DFT-r2SCAN run on CuAu-I AlAs2Ga, elements: Al and As finished: energy of the cheapest swap of Al and As = 3.79 eV